First-principles data

When tantalum tungsten selenide (TaWSe4) (P-6m2) is calculated with DFT-PBEsol, the electronic DOS in a window of about ±0.2 eV centered on the Fermi energy is 0.441 states/eV per atom.
When Ti4CN3 (P4/mmm) (uniaxial strain ε = -1% along [001]) is calculated with DFT-PBE, the electronic DOS in a window of about ±0.2 eV centered on the Fermi energy is 0.396 states/eV per atom, the elastic strain energy is 1.549 meV atom⁻¹ and the applied uniaxial stress (σ > 0 for tension) is -5.213 GPa.
When TiNiAl2 intermetallic (I4/mmm) is calculated with WC, the net magnetization is 0.20 Bohr magnetons per atom.
We ran DFT-PBEsol on iridium molybdenum nickel silicide (IrMoNi2Si4) (Pm) and found that its electronic DOS in a window of about ±0.2 eV centered on the Fermi energy is 0.298 states/eV per atom.